HSE06 on r²SCAN geometries gives an O atom (bonded to 3 In and 1 Ga; 3.42 Å from the defect) at an O vacancy (charge +2; the missing O was bonded to 2 In and 1 Zn; nearest metals Zn at 2.4 Å, Zn at 2.6 Å, In at 2.7 Å, In at 3.0 Å and In at 3.1 Å) in amorphous 2:1:3 indium-gallium-zinc oxide (remark: such values missed their lab check; a learned potential made the glass) a quadrupole coupling C_Q of ¹⁷O of -3.79 MHz.
PBEsol ΔSCF on r²SCAN+rVV10 geometries gives a Cl atom (bonded to Nb; accepting an H bond from O; one of 5 alike) of intact adsorbed NbCl5 on hydroxylated α-Al2O3(0001), with 15.3 bridging OH per nm² (coverage 0.73 per nm²) (remark: its lab check passed, but had no case like this; a bond of the surface opens) a core-level Cl 2p3/2 binding energy (from the vacuum level of the adsorbate-free surface, calibrated to one measured line) of 203.11 eV.